Computed values

amorphous phase of In-Ga-Zn-O with 1:2:1 cation stoichiometry, O atom (neighbours Zn at 1.83 Å (which has 3 O), Ga at 1.88 Å (5 O), Zn at 2.15 Å (5 O), In at 2.33 Å (6 O); 2.44 Å from the defect) at an O vacancy holding one H (charge -1; as H on metal; the missing O was bonded to 1 Ga and 3 Zn; nearest metals Zn at 1.7 Å, Zn at 1.8 Å, Zn at 2.3 Å, Ga at 2.8 Å and In at 3.5 Å) by r²SCAN ΔSCF (remark: not checked against measurements; a learned potential made the glass; metals trap two of the electrons, and in HSE06 such forms are almost never as stable as charge +1; without the cell's charged background, about 0.2 eV higher per unit of positive charge) => oxygen 1s core-level binding energy minus its mean value in the film without defects 0.01 eV
glassy SiO2 of low density, one CH4 molecule, energetically preferred site in one glass model, centered 3.2 Å from the nearest atom of the unperturbed network, closest approach H–O at 2.68 Å by PBE0-D3(BJ) on r²SCAN+rVV10 geometries (remark: not checked against measurements; the glass is a bond-switching model) => solution energy (relative to the free gas, negative if bound) -0.31 eV